When Hf3TiN4 (space group Pm-3m) is calculated with PBEsol, the K0 is 292 GPa.
When CdZnO2 (space group P3m1) is calculated with PET-OMAD-S (machine-learned potential), the K0 is 116 GPa.